DFT results

Calculations on Pd6AuIn (C2/m) with DFT-r2SCAN yield a stiffness matrix element C11 of 233 GPa, a stiffness matrix element C12 of 151 GPa, a stiffness matrix element C13 of 124 GPa, a stiffness matrix element C22 of 208 GPa, a stiffness matrix element C23 of 148 GPa and a stiffness matrix element C33 of 237 GPa.